## triclinic ordered SrAs0.25P2.75 (P1, no. 1), at the lattice parameters of Ba4AsP11
PET-OMat-S (machine-learned potential) results
lowest Γ-point phonon frequency excluding acoustic modes (imaginary reported as negative): 36.01 cm⁻¹

## CaPtAl3 (I4mm)
HSE06 hybrid DFT results
lowest Γ-point phonon frequency excluding acoustic modes (imaginary reported as negative): 112.3 cm⁻¹

## tetragonal Ca2Zn3La (P4/mmm, no. 123)
DFT (PBEsol) results
lowest Γ-point phonon frequency excluding acoustic modes (imaginary reported as negative): 70.52 cm⁻¹

## orthorhombic CuAlSiO4 (Imma, no. 74)
DFT (PBEsol) results
lowest Γ-point phonon frequency excluding acoustic modes (imaginary reported as negative): -69.22 cm⁻¹

## rhombohedral In3PO7 (R3m, no. 160)
PET-OMat-S (machine-learned potential) results
lowest Γ-point phonon frequency excluding acoustic modes (imaginary reported as negative): 37.29 cm⁻¹

## tetragonal FePb2 (P42/mnm, no. 136)
DFT (PBEsol) results
remark: not the ground state
lowest Γ-point phonon frequency excluding acoustic modes (imaginary reported as negative): 20.95 cm⁻¹

## tetragonal IrNiIn4 (P4/mmm, no. 123)
DFT (PBEsol) results
lowest Γ-point phonon frequency excluding acoustic modes (imaginary reported as negative): 85.98 cm⁻¹

## monoclinic SrNa2SiSSe3 (Cm, no. 8)
MACE-MPA-0 (machine-learned potential) results
lowest Γ-point phonon frequency excluding acoustic modes (imaginary reported as negative): 58.07 cm⁻¹

## orthorhombic BeCd2Zn2Te5 (Imm2, no. 44)
DFT (PBEsol) results
lowest Γ-point phonon frequency excluding acoustic modes (imaginary reported as negative): 31.63 cm⁻¹

## tetragonal In2Al2P3As (P-4m2, no. 115), uniaxial strain ε = +3% along [110]
GFN1-xTB (tight binding) results
lowest Γ-point phonon frequency excluding acoustic modes (imaginary reported as negative): 32.05 cm⁻¹

## monoclinic ordered InSe0.25S0.75 (Cm, no. 8), biaxially strained by +1% in the (100) plane, cell otherwise fixed
r²SCAN+D3(BJ) results
lowest Γ-point phonon frequency excluding acoustic modes (imaginary reported as negative): 45.68 cm⁻¹

## cubic WRu2Zn (Fm-3m, no. 225), at a pressure of 5 GPa
r2SCAN meta-GGA results
lowest Γ-point phonon frequency excluding acoustic modes (imaginary reported as negative): 147.6 cm⁻¹

## triclinic AlSeCl7 (P1, no. 1), at a pressure of 2 GPa
rVV10 results
lowest Γ-point phonon frequency excluding acoustic modes (imaginary reported as negative): 54.55 cm⁻¹

## orthorhombic Lu2Mn3NiSi4 (C222, no. 21)
DFT (PBEsol) results
lowest Γ-point phonon frequency excluding acoustic modes (imaginary reported as negative): 83.00 cm⁻¹

## KLuSe2 (P-3m1), -2% biaxial strain in the (10-10) plane
DFT (PBEsol) results
lowest Γ-point phonon frequency excluding acoustic modes (imaginary reported as negative): 85.65 cm⁻¹
mean electronic dielectric constant ε∞: 5.828
isotropically averaged refractive index n(λ → ∞): 2.414

## GaCl (C2/m), +3.6% shear strain between [100] and [010]
rVV10 results
remark: doubtful: it relaxed to a cell whose proportions differ from the given one's by over 8%
lowest Γ-point phonon frequency excluding acoustic modes (imaginary reported as negative): 50.60 cm⁻¹

## SrCaGa (P4/nmm)
DFT (PBEsol) results
lowest Γ-point phonon frequency excluding acoustic modes (imaginary reported as negative): 66.05 cm⁻¹

## HfPtNiGa (P-6m2)
PET-OMat-S (machine-learned potential) results
lowest Γ-point phonon frequency excluding acoustic modes (imaginary reported as negative): 73.50 cm⁻¹

## monoclinic TiSe3 (P21/m, no. 11), +2.4% [010]/[100] shear strain
rVV10 results
lowest Γ-point phonon frequency excluding acoustic modes (imaginary reported as negative): 39.59 cm⁻¹

## orthorhombic Al3PAsSb (C222, no. 21)
DFT (PBEsol) results
lowest Γ-point phonon frequency excluding acoustic modes (imaginary reported as negative): 70.06 cm⁻¹

## cubic CaCu4In (F-43m, no. 216)
HSE03 results
lowest Γ-point phonon frequency excluding acoustic modes (imaginary reported as negative): 99.76 cm⁻¹

## GaBrI2 (C2/m), at 1.5 GPa
r²SCAN+D3(BJ) results
lowest Γ-point phonon frequency excluding acoustic modes (imaginary reported as negative): 31.06 cm⁻¹

## greenockite (CdS)
vdW-DF-cx results
lowest Γ-point phonon frequency excluding acoustic modes (imaginary reported as negative): 29.44 cm⁻¹

## hexagonal Ti2GeN (P63/mmc, no. 194)
DFT (PBEsol) results
lowest Γ-point phonon frequency excluding acoustic modes (imaginary reported as negative): 97.84 cm⁻¹

## trigonal InGa3Te2S2 (P3m1, no. 156), +3.38% [1-100]/[11-20] shear strain
PET-MAD-S 1.6+D3(BJ) (machine-learned potential) results
lowest Γ-point phonon frequency excluding acoustic modes (imaginary reported as negative): 20.38 cm⁻¹

## trigonal KSnAs (P3m1, no. 156)
DFT (PBEsol) results
lowest Γ-point phonon frequency excluding acoustic modes (imaginary reported as negative): 88.69 cm⁻¹

## monoclinic Mg2Hg4Se5S (Cm, no. 8)
DFT (PBEsol) results
lowest Γ-point phonon frequency excluding acoustic modes (imaginary reported as negative): 22.94 cm⁻¹

## tetragonal LaCu2Au (P4/mmm, no. 123)
PET-OMAD-S (machine-learned potential) results
remark: doubtful: it relaxed to a cell whose proportions differ from the given one's by over 8%
lowest Γ-point phonon frequency excluding acoustic modes (imaginary reported as negative): -95.92 cm⁻¹

## monoclinic Mg2Sc2MoWO8 (C2/m, no. 12), uniaxial strain ε = -0.75% along [010]
HSE06 hybrid DFT results
remark: not the ground state
lowest Γ-point phonon frequency excluding acoustic modes (imaginary reported as negative): -211.8 cm⁻¹

## orthorhombic Ba2SrSc (Pmmm, no. 47)
DFT-LDA results
lowest Γ-point phonon frequency excluding acoustic modes (imaginary reported as negative): 36.56 cm⁻¹

## GdSnN (P4/nmm)
HSE06 hybrid DFT results
lowest Γ-point phonon frequency excluding acoustic modes (imaginary reported as negative): 19.10 cm⁻¹

## rhombohedral AuSbSe2 (R-3m, no. 166)
PET-OMAD-S (machine-learned potential) results
lowest Γ-point phonon frequency excluding acoustic modes (imaginary reported as negative): 32.66 cm⁻¹